DFT results

- Cs3UNp2S6 (space group C2/m): r2SCAN+rVV10 occupation n_5p per Cs atom 5.9, occupied Cs 5p band centre relative to EF -10.27 eV, occupation n_6d per U atom 2.0, occupation n_5f per U atom 3.1, occupied U 5f band centre relative to EF -0.51 eV, occupation n_6d per Np atom 1.9
- C11H11F2NO3 (space group P21, monoclinic): r2SCAN+rVV10 occupation n_2p per C atom 2.6, occupied C 2p band centre relative to the VBM -4.82 eV, occupation n_1s per H atom 0.6, occupied H 1s band centre relative to the VBM -5.47 eV, occupation n_2p per O atom 4.6, occupied O 2p band centre relative to the VBM -3.86 eV
- AlCsCuF6 (space group Imma, orthorhombic): r2SCAN shifted to the HSE06 gap photon energy hν at the 1 per micron onset of direct absorption 5.41 eV, calculated optical absorption onset relative to Eg 0.75 eV, photon energy hν at the 10 per micron onset of direct absorption 6.28 eV, direct absorption coefficient at 589 nm 0.00 per μm, ideal solar conversion efficiency of a 0.5 micron thick PV cell without phonon-assisted absorption 0.0 %
- Al14GaSi (space group Amm2, orthorhombic): r²SCAN B0 89 GPa
- LaNi2P4 (space group I4/mmm, tetragonal): r²SCAN elastic modulus c11 221 GPa, elastic modulus c12 66.1 GPa, elastic modulus c13 89.6 GPa, elastic modulus c33 213 GPa, elastic modulus c44 50.8 GPa, elastic modulus c66 47.8 GPa
- H6IrNaRb2 (space group Fm-3m, cubic): r2SCAN+SOC r2SCAN-calculated gap including spin-orbit effects 2.27 eV
- C2La2Mo (space group Pnma, orthorhombic): r²SCAN average Bader charge of La 1.45 e, average Bader charge of Mo 0.54 e, average Bader charge of C -1.72 e
- As4NiPd3Ti3 (space group Pm, monoclinic): r²SCAN Bader volume averaged over Ti sites 10.5 Å3, Bader volume averaged over Ni sites 12.7 Å3, Bader volume averaged over Pd sites 17.6 Å3, Bader volume averaged over As sites 20.2 Å3
- LuCu2Si2 (space group I4/mmm): r²SCAN absorption cross section per unit volume of a small sphere in water from 400 to 700 nm 14 μm²/μm³, absorption cross section per unit volume of a small sphere in water from 700 to 1350 nm 6.3 μm²/μm³
- CaGa2Pt2 (space group I4/mmm, tetragonal): r²SCAN Bader volume averaged over Ca sites 13.7 Å3, Bader volume averaged over Pt sites 22.8 Å3, Bader volume averaged over Ga sites 16.3 Å3
- GaLaNi (space group P21/c, monoclinic): r²SCAN ρ × λ (worst axis) 40.6 ×10⁻¹⁶ Ω m²
- LaMg5Ni2 (space group Immm): r²SCAN unscreened Drude plasma frequency ħω_p 4.68 eV, smallest principal value of unscreened ħω_p 4.22 eV, lowest volume plasmon energy Ep 11.68 eV, Q_LSP (−ε′/ε″) at 633 nm 0.49, solar absorptance at zero transmittance 29 %, luminous transmittance T_lum for a 10 nm thin film 24 %